First-principles data

transition-state theory on rev-vdW-DF2//r²SCAN+rVV10 gives H2 adsorbed on amorphous WO3 with 4.1 OH per nm² (a model of tungsten's native oxide), carrying the product of Ru(PhEt)(Et-chd) → Ru(PhEt)* + Et-chd (in-plane cell area 1.46 nm²) (remark: not checked against measurements; its electronic state is in doubt; one patch of a glass that a learned potential made; the precursor's own reaction is doubtful) a log10 of the rate coefficient for molecular desorption in s⁻¹ at 250 °C of 13.0, a log10 of the rate coefficient for molecular desorption in s⁻¹ at 350 °C of 13.0 and a log10 of the rate coefficient for molecular desorption in s⁻¹ at 450 °C of 13.0.